DFT results

When the reaction Mo(cht)(CO)3 → Mo(cht)(CO)2* + CO* (Mo(cht)(CO)3 = tricarbonyl(cycloheptatriene)molybdenum) at a full inhibitor layer of trimethoxy(propyl)silane (bound by Si(nPr)(OMe)3 → SiC5H13O2* + CH2O* + ½ H2; 2.0 per nm²), less one molecule per cell, on bare Mo(110) slab (in-plane cell area 1.54 nm²) is calculated with optB88-vdW//r2SCAN+rVV10 (remark: not checked against measurements; the inhibitors move aside, over an unknown barrier), the reaction energy (from the separated reactants to the adsorbed products) is -5.20 eV.

We ran r2SCAN+rVV10//rev-vdW-DF2 on cyclo[C(C(CH3)2)CHCHC(CH3)CHCH](ads) + O(ads) → cyclo[C(C(CH2)(CH3))CHCHC(CH3)CHCH](ads) + OH(ads) on Ru(0001) (remark: not checked against measurements) and found that its reaction energy (each species adsorbed separately) is 0.23 eV.